Calculated properties

At the GGA-PBE level, ordered Zn0.5Cd0.5Ni2O4 (space group I-4m2, No. 119) (remark: doubtful: the cell and its end members may not have kept one structure) shows a ΔH_mix relative to CdNi2O4 (I41/amd) and ZnNi2O4 (I41/amd) of 12.38 meV/atom.

According to DFT-LDA, a neutral Li vacancy in LiF (space group Fm-3m) (32-atom cell) has a net μ_spin per cell of 1 μB and a largest atomic spin magnetic moment of 0.064 μB.

According to r2SCAN+D3(BJ), ordered Sn0.5Si0.5O2 (space group P2_1, No. 4) (remark: doubtful: it includes the strain energy of another functional's geometry) has an E_form of -2.18 eV per atom.

At the DFT-LDA level, a neutral Li-on-Ge antisite (Li_Ge) in LiB4Ge (space group Pmmm, No. 47) (24-atom supercell, referenced to the pure elements) (remark: doubtful: it includes the strain energy of another functional's geometry) shows a defect formation energy of -1.45 eV.

At the GW (G₀W₀@PBE) level, ordered LiTa0.5Nb0.5O3 (space group R3, No. 146) shows a computed electronic band gap of 5.04 eV.

According to GGA-PBEsol, ordered Sn0.5Ge0.125Si0.375 (space group R3m, No. 160) (+1% biaxial strain in the (0001) plane) has a lattice parameter a of 4.266 Å and a lattice parameter c of 42.05 Å.

According to GGA-PBEsol, the (11-20) surface of Mg3ZnO4 (space group R-3m) (4.5 Å film) has a γ_surf of 2.25 J/m^2.

According to PBE+D3(BJ), a neutral native Hf interstitial (Hf_i) in ordered Hf0.5Zr0.5S2 (space group P-3m1, No. 164) (36-atom simulation cell) (remark: doubtful) has a net μ_spin per cell of 0.377 μB and a largest atomic spin magnetic moment of 0.029 μB.

At the GGA-PBE level, a (010)-oriented surface of ditantalum pentoxide (space group Cmmm, No. 65) (thickness t = 13.1 Å) shows an E_vac − E_VBM of 5.60 eV.

At the PET-OMat-S (machine-learned potential) level, SrRu2As2 (space group I4/mmm, No. 139) shows an E_form of -0.64 eV per atom.

At the r2SCAN+D3(BJ) level, the (11-20) surface of LiGaSe2 (space group R3m) (12.2 Å film) shows an E_vac − E_VBM of 5.85 eV.

At the vdW-DF-cx level, an isolated sheet of 1T-stannic selenide (2-layer slab) shows an E_vac − E_VBM of 6.03 eV.